Formula	Space group	Theory	Result
NdTbCu2O2Te2	P4mm	r²SCAN	volume 19.3 Å³/atom
MnV(PO4)2	P2_1/m	HSE	computed band gap 1.35 eV
ThPd2Si2	I4/mmm	r²SCAN	formation energy -0.96 eV/atom
Hf8Zn2C3N3	P-3m1	r²SCAN	interband ε2 (0.5 eV) 52; interband ε2 (0.75 eV) 42; interband ε2 (1 eV) 41; interband ε2 (1.25 eV) 24; interband ε2 (1.5 eV) 21; interband ε2 (2 eV) 16
YAgGa2	Pnma	r²SCAN	plasma frequency 1.50 eV; rms Fermi velocity 4.34 ×10⁵ m/s; resistivity times mean free path 104 ×10⁻¹⁶ Ω m²; lowest plasma frequency 0.94 eV; highest plasma frequency 1.71 eV; resistivity times mean free path along best axis 81.5 ×10⁻¹⁶ Ω m²
RbSbTeO6	P312	r²SCAN	distance to the next valence band 0.01 eV
K2PdVS4	Fddd	HSE	computed band gap 0.66 eV
LaBiRu2O7	Imma	r²SCAN	formation energy -1.80 eV/atom
Cs2Cu3SnF12	P2_1/c	r²SCAN	formation energy -2.43 eV/atom
CuNiCo4S8	F-43m	r²SCAN	elastic constant (C11) 167 GPa; elastic constant (C12) 80.6 GPa; elastic constant (C44) 52.1 GPa
CeRh2Ge2	I4/mmm	r²SCAN	volume 18.2 Å³/atom
Y2Rh4ZnGe3	P-4m2	r²SCAN	reflectance (450 nm) 48 %; reflectance (550 nm) 52 %; reflectance (633 nm) 52 %; reflectance (650 nm) 53 %
C18H16Cl4N2O2	P-1	r2SCAN+rVV10	mean Bader basin volume (C) 9.2 Å³; mean Bader basin volume (H) 5.8 Å³; mean Bader basin volume (O) 17.0 Å³; mean Bader basin volume (N) 12.6 Å³; mean Bader basin volume (Cl) 28.9 Å³
Pb3SnBr6Cl2	C2/m	r2SCAN+rVV10	mean Bader charge (Pb) 1.26 e; mean Bader charge (Sn) 1.20 e; mean Bader charge (Br) -0.60 e; mean Bader charge (Cl) -0.68 e
Rb6Au2H3Br	C2/m	r2SCAN+rVV10	distance to the next valence band 1.14 eV
MgPd6Al	P4/mmm	r²SCAN	computed band gap 0.00 eV
La6CoBr10	P-1	HSE	sizes of the largest moments within atomic spheres (Co) 1.48 μB; sizes of the largest moments within atomic spheres (La) 0.13 μB
YAuSi2	Cmcm	r²SCAN	colour CIELAB (L*) 78; colour CIELAB (a*) 0.00; colour CIELAB (b*) 0.00; colour CIELAB (C*) 0.00
La3AlSn3	C2/m	r²SCAN	states at the Fermi level 0.70 per eV per atom
CaEuBi	I4/mmm	HSE	computed band gap 0.41 eV
Sc5NiAl4	P4/mmm	r²SCAN	resistivity times mean free path along worst axis 33.4 ×10⁻¹⁶ Ω m²
Sr3Zn9In2	Immm	r²SCAN	volume 21.1 Å³/atom
Sc6BiP2Se3	C2/m	r²SCAN	colour CIELAB (L*) 63; colour CIELAB (a*) -1; colour CIELAB (b*) -2; colour CIELAB (C*) 2
Ca5MnS6	C2/m	r²SCAN	electron mass (at 3° from the normal to the ab plane) 0.62 m_e; electron mass (across that direction) 0.53 m_e
Ca2NiNbO6	P2_1/m	r2SCAN+U	shear modulus 64.7 GPa; Young's modulus 171 GPa; Poisson ratio 0.32; density 4.76 g/cm³; hydrostatic bulk modulus 158 GPa; universal anisotropy index 1.3
Mg2IBr3	P-3m1	r2SCAN+rVV10 shifted to the HSE06 gap	refractive index at long wavelengths 1.90; electronic permittivity 3.59; refractive index at 589 nm 1.94; birefringence at long wavelengths 0.022; birefringence at 589 nm 0.024; Abbe number 32
K3Ba2CeO6	C2/m	r²SCAN	electrons per atom (filled shells, Ce 4f) 0.9; band centre from the Fermi level (filled shells, Ce 4f) -0.57 eV; electrons per atom (filled shells, O 2p) 5.0; band centre from the Fermi level (filled shells, O 2p) -0.92 eV
ScMg2Au4Al	R-3m	r²SCAN	states at the Fermi level per eV per atom of its element (Sc 3d) 1.18; states at the Fermi level per eV per atom of its element (Au 5d) 0.067; states at the Fermi level per eV per atom of its element (Al 3p) 0.33
Sr3Mg2	P4/mbm	r²SCAN	mean Bader basin volume (Sr) 31.4 Å³; mean Bader basin volume (Mg) 59.6 Å³
HgZnTe2	Cm	r2SCAN+rVV10	electrons per atom (filled shells, Hg 5d) 10; band centre from the valence band top (filled shells, Hg 5d) -7.02 eV; electrons per atom (filled shells, Zn 3d) 10; band centre from the valence band top (filled shells, Zn 3d) -7.15 eV; electrons per atom (filled shells, Te 5s) 1.9; band centre from the valence band top (filled shells, Te 5s) -11.35 eV
Y2HfP3	I4/mmm	r²SCAN	unscreened plasma energy of free electrons 4.53 eV; lowest plasmon 17.50 eV; sunlight absorbed by an opaque piece 58 %; daylight through a 10 nm film 44 %; width of hyperbolic range 0.00 eV; mean interband ε2 from 800 to 2500 nm 4.1
C7H6BrNO	P2_1/c	r2SCAN+rVV10	computed least direct gap 3.07 eV